rSCAN run on BaPb2Ag3O6 (space group C2/m) finished: average DOS within approximately ±0.4 eV of the Fermi level = 0.241 states/eV per atom
r²SCAN run on Y2Ag2MgGa2 (space group P-1), P-1 order finished: average DOS within approximately ±0.4 eV of the Fermi level = 0.508 states/eV per atom, energy relative to the C2/m ordering = 35.13 meV per atom
GFN1-xTB (tight binding) run on Mo2TiPtSe8 (space group P2/m), at 2 GPa (remark: doubtful: it relaxed to a cell whose proportions differ from the given one's by over 8%) finished: average DOS within approximately ±0.4 eV of the Fermi level = 1.106 states/eV per atom
WC run on Fe6Co2Pt3Ni (space group Amm2), +2.25% biaxial strain in the (100) plane finished: average DOS within approximately ±0.4 eV of the Fermi level = 0.913 states/eV per atom, spin polarization around the Fermi energy = -47.07 %, maximum local spin moment = 2.838 μB
AM05 run on Hf2NbNi4Ge4 (space group Immm) finished: average DOS within approximately ±0.4 eV of the Fermi level = 0.507 states/eV per atom
r²SCAN run on Cd7S5SeTe (space group R3m), at 4.5 GPa finished: average DOS within approximately ±0.4 eV of the Fermi level = 0.086 states/eV per atom
BLYP run on Co5CuIn6 (space group Cmmm) finished: average DOS within approximately ±0.4 eV of the Fermi level = 0.708 states/eV per atom, spin polarization around the Fermi energy = -14.69 %, maximum local spin moment = 0.633 μB
r2SCAN+rVV10 run on Hf4PtSe6Te4 (space group P3m1) finished: average DOS within approximately ±0.4 eV of the Fermi level = 0.153 states/eV per atom
mBEEF run on PtI3 (space group P321) finished: average DOS within approximately ±0.4 eV of the Fermi level = 0.629 states/eV per atom
BEEF-vdW run on FeCo2B (space group Pnma) finished: average DOS within approximately ±0.4 eV of the Fermi level = 0.901 states/eV per atom, spin polarization around the Fermi energy = -60.13 %, maximum local spin moment = 2.496 μB
LDA run on Ti2ZrMoSe8 (space group P2/m) finished: average DOS within approximately ±0.4 eV of the Fermi level = 0.524 states/eV per atom, maximum local spin moment = 0.000 μB, spin polarization around the Fermi energy = 0.62 %
r²SCAN run on TiNi4Zn2Ge (space group Immm) finished: average DOS within approximately ±0.4 eV of the Fermi level = 0.506 states/eV per atom, energy per atom referenced to the P4/mmm-ordered phase with 100% unlike pairs = -7.254 meV per atom